1. Ca3Al2 [C2/c]: DFT (r2SCAN) states at the Fermi level 0.56 per eV per atom
2. Pd6Zn2As [P42/mnm, no. 136]: DFT (r2SCAN) mean Bader basin volume (Pd) 15.9 Å³, mean Bader basin volume (Zn) 11.1 Å³, mean Bader basin volume (As) 13.7 Å³
3. Pt4Ag3 [Cm]: DFT (r2SCAN) plasma frequency 3.11 eV, rms Fermi velocity 2.78 ×10⁵ m/s, resistivity times mean free path 16.6 ×10⁻¹⁶ Ω m², lowest plasma frequency 2.96 eV, highest plasma frequency 3.20 eV, resistivity times mean free path along best axis 14.6 ×10⁻¹⁶ Ω m²
4. ZnNiPuO6 [C2/c]: r²SCAN+U nearest neighbours (Ni–O) 1.87 Å, nearest neighbours (Pu–O) 1.94 Å, nearest neighbours (Zn–O) 2.05 Å
5. CaAlF6 [Fm-3m, no. 225]: DFT (r2SCAN) calculated whole band gap of the insulating spin 8.78 eV
6. Y2In2SeS3 [P3m1]: r²SCAN+rVV10 distance to the next valence band 1.13 eV
7. BiZrCl2 [P-1, no. 2]: r²SCAN+rVV10 distance to the next valence band 0.64 eV
8. Rb2PbPdF6 [Fm-3m]: DFT (r2SCAN) energy of formation -2.38 eV per atom
9. Ba2SrCa6 [C2/m]: DFT (r2SCAN) magnetisation 0.030 T, spin polarisation at Fermi level -9 %
10. TcP3 [Pnma, no. 62]: DFT (r2SCAN) distance to the next valence band 0.00 eV
11. Na2ThTe3 [C2/m]: r²SCAN+rVV10 nearest neighbours (Th–Te) 3.13 Å, nearest neighbours (Na–Te) 3.17 Å
12. PdAuF5 [P-1]: DFT (r2SCAN) electrons per atom (filled shells, Pd 4d) 8.2, band centre from the valence band top (filled shells, Pd 4d) -2.06 eV, electrons per atom (filled shells, Au 5d) 8.7, band centre from the valence band top (filled shells, Au 5d) -4.26 eV, electrons per atom (filled shells, F 2p) 5.6, band centre from the valence band top (filled shells, F 2p) -4.50 eV